crystal; symmetry; method; ΔEf [eV/atom]
Al4Ce2GaSi; Amm2, #38; DFT (PBEsol); -0.45
MnFeCoNi5; P4/mmm; DFT (PBEsol); -0.07